DFT results

pyrite-type cobalt phosphosulphide
functional: r2SCAN+rVV10
formation energy: -0.63 eV per atom

K3In2AlTe6 (I4/mcm)
functional: r2SCAN+rVV10
formation energy: -0.90 eV per atom

BaLa3Zn4 (Im-3m)
functional: r²SCAN
formation energy: -0.25 eV per atom

Mg31TiIrV15O72 (P3)
functional: r²SCAN
formation energy: -2.75 eV per atom

Ba4Zr3O9(TeO3) (R3m)
functional: r2SCANh
formation energy: -3.16 eV per atom

intermetallic Sr2CaZn2 (I4/mmm)
functional: r²SCAN
formation energy: -0.16 eV per atom

Na2CdSiS4 (I-42m)
functional: HSE
formation energy: -0.99 eV per atom

Cu7S4 (P63/mmc), no spin
functional: r²SCAN
formation energy: -0.19 eV per atom

CuHf2CS2 (P3m1)
functional: r²SCAN
formation energy: -1.22 eV per atom

scandium titanium nitride (Sc5Ti4N7) (C2/m)
functional: r²SCAN
formation energy: -1.87 eV per atom

zinc tungsten nitride (Zn3WN4) (Pbca)
functional: r²SCAN
formation energy: -0.40 eV per atom

AgPd3S4 (Cmmm)
functional: r²SCAN
formation energy: -0.35 eV per atom